Simulation summary

(10-12)-oriented SrHgSn surface in #186, terminated by a half-occupied layer of Hg, with Sn and 2 Sr beneath / r²SCAN / workfunction: 3.27 eV